Simulation summary

Compound & Symmetry & Case & Theory & Remark & E$_{vac}$ − E$_F$ [eV] \\
\hline
monoclinic Co$_3$Ni$_2$Pt (100) surface & C2/m & film thickness 11.4 Å & N12 & - & 4.17 \\
Ba$_2$Pt & - & (11$\bar{2}$0)-oriented film, t ≈ 9 Å, outermost Pt atoms replaced with Pd & r²SCAN & - & 2.22 \\
HIOPb & - & O-site P (PO) in a sheet, 25% P doping & vdW-DF-cx & doubtful & 4.76 \\
orthorhombic molybdenum diarsenide (010) surface & Cmc2$_1$ & film thickness 11.7 Å & r2SCAN+SOC & - & 4.81 \\
tetragonal Co$_2$Fe$_2$Ni (110) surface & I4mm & film thickness 3.5 Å & r²SCAN & - & 4.43 \\
Ga$_2$Mn$_2$Si & - & (0001)-oriented film, roughly 10 angstroms thick, using the ordered phase's crystallographic axes, outermost gallium atoms replaced by lead & GGA-PBEsol & - & 4.02 \\
hexagonal HfTe (11$\bar{2}$0) surface & P$\bar{6}$m2 & film thickness 11.1 Å & r²SCAN & - & 3.57 \\
tetragonal AgSi$_2$SrZn (100) surface & I$\bar{4}$m2 & film thickness 6.4 Å & HSE03 & - & 3.78 \\
CaPt6B2 & P6/mmm & (10-11) surface, 7.2 Å film & GGA-PBEsol & - & 5.07 \\
Nb2RuAl3 & - & (10-10) film, about 13 Å thick (on the ordered crystal's own axes) & GGA-PBEsol & - & 4.10 \\
hexagonal Al$_3$CuHf$_3$Ir$_2$ (10$\bar{1}$0) surface & P$\bar{6}$2m & film thickness 6.2 Å & r²SCAN & - & 4.19 \\
monoclinic Se$_{10}$Sn$_4$Ti & C2/m & two-dimensional structure, 1 layer thick & rVV10 & - & 5.90 \\
trigonal Co$_2$NiSi$_5$Ta (11$\bar{2}$0) surface & P3m1 & film thickness 5.7 Å & r²SCAN & - & 4.78 \\
tetragonal NiTi$_2$W (110) surface & P4/mmm & film thickness 8.8 Å & r²SCAN & - & 4.43 \\
Sc$_2$SnZn$_2$ & - & (100)-oriented film, roughly 10 angstroms thick, using the ordered phase's crystallographic axes, outermost scandium atoms replaced by hafnium & HSE & - & 3.88 \\
AlMoTi$_2$ & - & (110)-oriented film, t ≈ 14 Å, outermost Ti atoms replaced with Nb & HSEsol & - & 5.03 \\
Sc4RuCu2Ga & R-3m & (10-10) surface, 5.3 Å film & GGA-PBEsol & - & 3.47 \\
monoclinic RhRu$_5$ (001) surface & C2/m & film thickness 8.5 Å & r²SCAN & - & 5.03 \\
LaTi2Ga4 & I4/mmm & (100) surface, 10.3 Å film & HSE & - & 4.33 \\
sodium tin bromide & - & Br-site S (SBr) (next to 3 Na and 3 Sn) in a sheet, 1/12 substitution & r²SCAN & doubtful & 6.05 \\
tetragonal Au$_3$Ca$_2$Sr (110) surface & P4/mmm & film thickness 12.9 Å & GGA-PBEsol & - & 2.82 \\
monoclinic In$_3$Mg$_8$ (100) surface & C2/m & film thickness 9.6 Å & r²SCAN & - & 3.72 \\
tetragonal Pt$_2$SnY$_2$ (100) surface & P4/mbm & film thickness 3.8 Å & LDA & - & 3.64 \\
tetragonal In$_2$TaTi$_3$ (110) surface & P4/mmm & film thickness 7.0 Å & r²SCAN & - & 4.41 \\
tetragonal PtRh$_4$Ta$_5$ (101) surface & P4/mmm & film thickness 11.2 Å & AM05 & - & 3.78 \\
Au$_4$Rh & - & (101)-oriented film, around 10 Å thick, {531} surface in the parent cubic setting, substitutional Cu on the outermost Au sites & r²SCAN & - & 5.04 \\
rhombohedral Hf$_2$Te$_3$ (11$\bar{2}$0) surface & R$\bar{3}$ & film thickness 10.3 Å & r²SCAN & - & 4.54 \\
TaWAu & - & (100) film, about 8 Å thick, with Pt for the outermost Au & GGA-PBEsol & - & 4.37 \\
monoclinic Ba$_2$InMg$_6$ (100) surface & C2/m & film thickness 10.6 Å & HSE & - & 2.72 \\
tetragonal MgPt$_4$Sc$_5$ (110) surface & P4/mmm & film thickness 9.4 Å & HSE12s & - & 3.67 \\
tetragonal La$_3$Zn$_2$ (101) surface & I4/mmm & film thickness 3.7 Å & HSE & - & 2.76 \\
tetragonal CN$_2$Ti$_6$ (001) surface & P4$_2$/mnm & film thickness 13.7 Å & mBEEF & - & 3.06 \\